DFT results

| crystal | space group | functional | electron effective mass m* [mₑ] |
|---|---|---|---|
| As2OSeS | C2/m | HSE06+D3 | 0.39 |
| AlGeLaO₅ | C2/c, #15 | OFR2 | 0.41 |